compound & space group & system & theory & result \\
\hline
W-Pt compound WPt2 & Immm & - & r2SCAN meta-GGA & mass per unit volume 20.97 g/cm^3; ΔE vs. competing phases -76 meV per atom; cohesive energy 6.78 eV per atom; total DOS at the Fermi energy 0.55 per eV per atom \\
cobalt silicide (CoSi4) & I4/mmm & (001) facet, spin polarisation off & r2SCAN meta-GGA & surface formation energy 1.44 J/m² \\
Ga1 N4 P1 Zn2 & Pmn2_1 & - & r2SCAN meta-GGA & net magnetization 0.00 μ_B/atom \\
bismuth selenide (Bi2Se) & P-3m1 & - & r²SCAN+rVV10 & mass per unit volume 8.67 g/cm^3; ΔE vs. competing phases 6 meV per atom; cohesive energy 2.84 eV per atom; total DOS at the Fermi energy 0.05 per eV per atom \\
(11-1)-oriented Cd15 Ga1 P1 Te31 Zn16 surface & Cm & - & r2SCAN meta-GGA & surface formation energy 0.28 J/m² \\
zinc phosphide (Zn2P) & P-3m1 & - & r2SCAN meta-GGA & atomic volume 18.4 Å³ per atom \\
InBO3 & P6322 & - & HSE06 hybrid DFT & ΔEf -2.09 eV per atom \\
Cu1 Li1 O4 P1 Rb1 & P3_2 & - & r2SCAN meta-GGA & atomic volume 13.7 Å³ per atom \\